Computed values

Ge3S3Se2Te [#156] by rVV10 -> volume 23.0 Å³/atom
thionyl chloride (SOCl2) [#11], at 1 GPa by rVV10 (remark: without LO-TO splitting) -> top optical phonon 1174 cm-1
ordered Sr0.5Ca0.5O2 [#13] by r²SCAN -> volume 13.8 Å³/atom
palladium silicide (Pd2Si) [#71], on the lattice of Cu2Si by r²SCAN -> mean distance to the nearest neighbour 2.451 Å, mean distance from the Pd site to its 12 nearest neighbours 2.571 Å